First-principles data

- β-Si3N4 (P63/m), Ta on Si's site, net spin 1 μB at charge -2 and 0 μB at charge -3: DD-r2SCAN + one-dimensional multiphonon theory with HSE06 coupling (remark: one vibration describes it poorly; the repulsion is overstated; such values missed their lab check badly, and real capture can be far faster) electron capture cross section by direct multiphonon emission at 300 K for the defect in charge state -2 1.5e-24 cm²
- 4H-SiC, complex of an O substitutional on C and a vacant Si site, hexagonal C site plus cubic (k) Si site, M(q = 0) = 2 μ_B, M(q = -1) = 1 μ_B: r2SCAN + one-dimensional multiphonon theory with HSE06 coupling (remark: other routes probably dominate; such values missed their lab check badly, and real capture can be far faster) hole-capture cross section of the -1 charge state at 300 K, direct multiphonon process 2.7e-21 cm²